With r2SCAN meta-GGA, we obtain for Zn3TeS2 [I212121] a lowest zone-center optical phonon frequency (negative if imaginary) of 52.38 1/cm.

With DFT (PBEsol), we obtain for ZrTiW4Mo6 [C2/m] (on the lattice of ZrTiV4Mo6) a lowest zone-center optical phonon frequency (negative if imaginary) of 132.3 1/cm.

With DFT (PBEsol), we obtain for LaPtSb [P6_3mc, hexagonal] a lowest zone-center optical phonon frequency (negative if imaginary) of 60.31 1/cm.

With HSE06 hybrid DFT, we obtain for SrNiPtZn2 [Cmcm, orthorhombic] a lowest zone-center optical phonon frequency (negative if imaginary) of 50.39 1/cm.

Calculations on GaAl3N3As [P3m1, trigonal] with HSE12s yield a lowest zone-center optical phonon frequency (negative if imaginary) of 68.68 1/cm.

Calculations on nickel gallium sulfide [I-4, tetragonal] with r2SCAN meta-GGA (remark: doubtful: the run may have ended in a false, metastable or unconverged electronic or spin state) yield a lowest zone-center optical phonon frequency (negative if imaginary) of -957.4 1/cm.

Calculations on 2H-tantalum ditelluride with vdW-DF2 yield a lowest zone-center optical phonon frequency (negative if imaginary) of 13.00 1/cm.

Calculations on PtTeO4 [I-4, tetragonal] with DFT (PBEsol) yield a lowest zone-center optical phonon frequency (negative if imaginary) of 136.4 1/cm.